CoNiGeSi (P2₁/m, monoclinic)
functional: PET-OMat-S (machine-learned potential)
formation energy: -0.38 eV/atom

Hf₂ZrTaO₈ (Amm2, orthorhombic), -4.5% [010] uniaxial strain
functional: PET-OMat-S (machine-learned potential)
volume: 11.0 Å³/atom

WTa2 (I4/mmm)
functional: EAM (force field)
volume: 17.2 Å³/atom

LiTaF₃ (P6₃/mmc, hexagonal), -1.6% [11̄00] uniaxial strain
functional: DFT-PBEsol
density of states within about 0.2 eV of the Fermi level: 0.894 states/eV per atom
energy relative to the unstrained cell: 0.067 meV/atom
uniaxial stress, positive in tension: -0.067 GPa